Calculated properties

With r²SCAN+U, we obtain for CaV4O9 (P4/n) (remark: the magnetic order is undecided) a magnetic moment of 0.00 μB per atom. With DFT-PBEsol, we obtain for TaMoB2 (C2/m) a magnetic moment of 0.00 μB per atom. Calculations on MgV2O6 (C2/m) with PBE0 yield a magnetic moment of 0.00 μB per atom. With r²SCAN+rVV10, we obtain for K8Sr8PbSn7HCl38F (P1) a magnetic moment of 0.00 μB per atom. With DFT-r2SCAN, we obtain for CoNi3As8 (R-3) a magnetic moment of 0.00 μB per atom. With DFT-r2SCAN, we obtain for CaGa2N2 (R-3m) a magnetic moment of 0.00 μB per atom. With r²SCAN+rVV10, we obtain for BaCN2 (C2/m) a magnetic moment of 0.00 μB per atom. Calculations on BaMgH3Cl (Pnma) with r²SCAN0 yield a magnetic moment of 0.00 μB per atom. With DFT-r2SCAN, we obtain for Sc4TiGe3 (P-31m) a magnetic moment of 0.00 μB per atom. With r²SCAN+rVV10, we obtain for La4InTe3 (Pm-3m) a magnetic moment of 0.00 μB per atom. With DFT-r2SCAN, we obtain for V3O7 (I4/mmm) (remark: the magnetic order is undecided) a magnetic moment of 0.10 μB per atom. Calculations on Ni3IrO4 (Pm-3m) with DFT-r2SCAN yield a magnetic moment of 0.00 μB per atom. With DFT-r2SCAN, we obtain for KPt2Sn (P63/mmc) a magnetic moment of 0.00 μB per atom. With r²SCAN+rVV10, we obtain for Al3SbI6 (P21) a magnetic moment of 0.00 μB per atom. With optB88-vdW, we obtain for Bi2Te3 (P-3c1) a magnetic moment of 0.00 μB per atom. With DFT-r2SCAN, we obtain for Sr2ZnIrO6 (P21/c) a magnetic moment of 0.00 μB per atom. With DFT-r2SCAN, we obtain for Hf3In2B4 (P-6m2) a magnetic moment of 0.00 μB per atom. Calculations on Sr4TcO6 (R-3c) with DFT-r2SCAN yield a magnetic moment of 0.00 μB per atom. Calculations on Sr4TaO6 (R-3c) with DFT-r2SCAN yield a magnetic moment of 0.00 μB per atom. With DFT-HSE06, we obtain for tetragonal PbVO3 a magnetic moment of 0.00 μB per atom. With r²SCAN+U, we obtain for double perovskite Sr2CeIrO6 a magnetic moment of 0.10 μB per atom. With DFT-r2SCAN, we obtain for ScInTeO6 (P321) a magnetic moment of 0.00 μB per atom. Calculations on BaCuSeF (P4/nmm) with DFT-HSE06 yield a magnetic moment of 0.00 μB per atom. With DFT-r2SCAN, we obtain for Na2Sb2HTe2O12F (Imm2) a magnetic moment of 0.00 μB per atom. With r²SCANh, we obtain for wurtzite BeTe (P63mc) a magnetic moment of 0.00 μB per atom. With DFT-r2SCAN, we obtain for K2Li2SrNiAs2S2 (Pmma) a magnetic moment of 0.00 μB per atom. Calculations on AgGaSi3H2Br3 (P-1) with DFT-r2SCAN yield a magnetic moment of 0.00 μB per atom. Calculations on Pt3AuS4 (Cmmm) with DFT-r2SCAN yield a magnetic moment of 0.00 μB per atom. With DFT-r2SCAN, we obtain for HfTi2C2As (P63/mmc) a magnetic moment of 0.00 μB per atom. With r²SCAN+rVV10, we obtain for Y4PI5 (C2/m) a magnetic moment of 0.00 μB per atom. Calculations on KCr20S32 (Cm) with DFT-r2SCAN (remark: the magnetic order is undecided) yield a magnetic moment of 0.85 μB per atom. With r²SCAN+rVV10, we obtain for BaCuSi (P63/mmc) a magnetic moment of 0.00 μB per atom.